Simulation summary

formula  space group  system  method  remark  result
scheelite VLuO4  -  dysprosium substituting for lutetium (Dy_{Lu}), x_Dy = 12.5%  HSE06  -  calculated occupied-unoccupied gap 4.349 eV; total spin magnetic moment of the cell 5 μB; largest local spin magnetic moment μ_spin 4.949 μB
TiV2  I4/mmm  (110) surface, 8.6 Å film  HSEsol  -  near-Fermi-level density of states (DOS, window half-width ≈ 0.2 eV) 0.983 states/eV per atom
MnNi6Zn  P4/mmm  Al substituting for Zn, 1 in 4  PBEsol  -  substitutional energy -1.23 eV
trigonal VMo2Se2Te4  P3m1, no. 156  -  r²SCAN+rVV10  -  largest local spin magnetic moment μ_spin 1.263 μB
orthorhombic AgNiRu2  Cmmm, no. 65  indium substituting for ruthenium (InRu), 1 out of 18  r²SCAN  -  near-Fermi-level density of states (DOS, window half-width ≈ 0.4 eV) 1.274 states/eV per atom
rhombohedral W2Ba3O9  R-3c, no. 167  iridium substituting for tungsten (IrW), 1 out of 4  LDA  -  total spin magnetic moment of the cell 3 μB; largest local spin magnetic moment μ_spin 1.381 μB
orthorhombic V2P  Pnma, no. 62  hafnium substituting for vanadium (Hf_{V}) (13-fold site), 1 out of 16  PBEsol  -  substitutional energy -0.51 eV
orthorhombic Ga5NAs4  Imm2, no. 44  neutral vacancy on the arsenic sublattice (VAs) (site 1 of 2), 30 atoms per supercell  SG4  -  near-Fermi-level density of states (DOS, window half-width ≈ 0.4 eV) 0.174 states/eV per atom
monoclinic Hf3C2  C2/m, no. 12  -  HSE06  -  near-Fermi-level density of states (DOS, window half-width ≈ 0.4 eV) 0.366 states/eV per atom
InFeTi2  -  (110) surface slab, thickness ≈ 8 Å, indices referred to the ordered cell, Cd substituted for the outermost In  SCAN+rVV10  -  work function 4.37 eV
trigonal Nb5HfC3N3  P3m1, no. 156  neutral carbon antisite on the nitrogen site (CN) (site 2 of 3), 48 atoms per supercell  r²SCAN  -  near-Fermi-level density of states (DOS, window half-width ≈ 0.4 eV) 0.319 states/eV per atom
tetragonal GaZn3Pt4Sr2  P-4m2, no. 115  neutral vacancy on the platinum sublattice (VPt) (site 1 of 3), 30 atoms per supercell  vdW-DF-cx  -  near-Fermi-level density of states (DOS, window half-width ≈ 0.4 eV) 0.361 states/eV per atom
rhombohedral ScRbTe2  R-3m, no. 166  -  PBEsol  -  C13 20.64 GPa; C33 59.38 GPa; C44 21.74 GPa; Poisson's ratio from the Hill-averaged bulk and shear moduli 0.254; polycrystalline longitudinal sound velocity 3.458 km/s; polycrystalline transverse sound velocity 1.987 km/s
tetragonal AlFe5V4  P4/mmm, no. 123  -  PET-OMat-S (machine-learned potential)  -  formation energy -0.23 eV atom⁻¹
cubic Zn3Mo  Pm-3m, no. 221  -  r²SCAN  -  near-Fermi-level density of states (DOS, window half-width ≈ 0.4 eV) 0.231 states/eV per atom
rhombohedral Ti4BaS8  R-3m, no. 166  neutral vacancy on the titanium sublattice (VTi) (site 1 of 2), 26 atoms per supercell  PBEsol  -  near-Fermi-level density of states (DOS, window half-width ≈ 0.4 eV) 0.415 states/eV per atom
rhombohedral CoLa2CaO6  R-3, no. 148  zirconium substituting for lanthanum (ZrLa), 1 out of 8  vdW-DF-C09  -  near-Fermi-level density of states (DOS, window half-width ≈ 0.4 eV) 0.436 states/eV per atom; spin polarization near the Fermi level -66.06 %; total spin magnetic moment of the cell 2.996 μB; largest local spin magnetic moment μ_spin 0.694 μB
GaTi3  -  (111) surface slab, ~9 Å thick, outermost Ga replaced by Al  optB86b-vdW+SOC  -  near-Fermi-level density of states (DOS, window half-width ≈ 0.2 eV) 1.167 states/eV per atom; largest local spin magnetic moment μ_spin 0.435 μB; magnitude of the largest atomic orbital magnetic moment 0.006 μB
Ca3VN3  Cmcm  Pb substituting for V, 1 in 4  WC  -  calculated occupied-unoccupied gap 0.000 eV
B1 HfC  -  palladium substituting for hafnium (PdHf), x_Pd = 6.25%  TM  -  near-Fermi-level density of states (DOS, window half-width ≈ 0.4 eV) 0.154 states/eV per atom
tetragonal Cu2PtFe  P4mm, no. 99  -  HSE06  doubtful: it includes the strain energy of another functional's geometry  formation energy -0.14 eV atom⁻¹
(101) tetragonal Pt5Y4Ca surface  P4/mmm, no. 123  13.5 Å slab  HSE06  -  work function 3.61 eV
MnYGe  -  (001) surface slab, thickness ≈ 14 Å, indices referred to the ordered cell, Mg substituted for the outermost Y  HSE06  -  calculated E_gap 0.00 eV
(001) monoclinic Tl2CaBr4 surface  C2/m, no. 12  15.8 Å slab  GAM  -  calculated E_gap 3.33 eV